formula	space group	method	remark	result	measured
TlEuS2	#166	r2SCAN+rVV10	-	unscreened free-carrier plasma energy ħω_p 1.14 eV; lowest bare plasma energy over all polarisations 0.62 eV; lowest volume plasmon energy Ep 1.22 eV; width Δ(ħω) of the transparency band above the plasmon 0.00 eV; solar absorptance αs (opaque) 74 %; visible light transmittance of a 10 nm film 85 %	-
CaLa2Ir	R-3m	r2SCAN	-	real dielectric function ε1(633 nm) -4.8; imaginary part of the dielectric function at 633 nm 6.8	-
CuWO4	#14	r2SCAN	-	heat of formation -1.71 eV atom⁻¹	CuWO4 (P-1): formation enthalpy -1105 kJ/mol (298 K)
La6Mg23Ge	#225	r2SCAN	-	atomic volume 26.3 Å³/atom	-
Cu3CdFe4O12	Im-3	r2SCAN+U	-	electronic DOS at the Fermi energy 0.093 per eV per atom	-
Rb3CoF6	#2	r2SCAN+U	-	NN Co–F separation 1.90 Å; NN Rb–F separation 2.68 Å	-
Y3Sb2Se	Immm	r2SCAN+rVV10	-	Bader volume averaged over Y sites 16.6 Å^3; Bader volume averaged over Sb sites 41.0 Å^3; Bader volume averaged over Se sites 34.0 Å^3	-
Zr2TiInN	P4/mmm	r2SCAN	metallic, and in good metals electrons carry most of the heat	B/G 2.79; longitudinal elastic wave velocity (vl) 5.65 km/s; transverse sound velocity 2.78 km/s; vm 3.13 km/s; TD 361 K; minimum lattice thermal conductivity κ_min 0.94 W/m·K	-
TiRhAs	#62	r2SCAN	-	shear modulus 82.3 GPa; Young's modulus (Y) 216 GPa; Poisson's ratio ν 0.31; density 8.36 g/cm^3; hydrostatic bulk modulus 193 GPa; universal elastic anisotropy (AU) 0.13	-
ZrTi4Ni2	#65	r2SCAN	-	incompressibility 135 GPa	-
Ca3SiN3F	#15	r2SCAN	-	NN Si–N separation 1.71 Å; NN Ca–N separation 2.32 Å; NN Ca–F separation 2.33 Å	-
Mg10Si3O14F4	#58	r2SCAN	-	occupation n_3p per Si atom 0.9; barycentre of the filled part of the Si 3p band referenced to the valence band edge Ev -4.08 eV; occupation n_2p per O atom 5.4; barycentre of the filled part of the O 2p band referenced to the valence band edge Ev -2.34 eV; occupation n_2p per F atom 5.8; barycentre of the filled part of the F 2p band referenced to the valence band edge Ev -4.35 eV	-